Simulation summary

[r2SCAN+rVV10] La9O5Sb5 (space group P4/n): permittivity at 633 nm (ε1) = 11, permittivity at 633 nm (ε2) = 5.0
[r2SCAN meta-GGA] CuEuS3Tm (space group Cmcm): electron effective mass = 0.81 m_e